Calculated properties

At the optB88-vdW level, CdMnSe2 (C2/m) shows a largest on-site spin moment of 4.121 Bohr magnetons.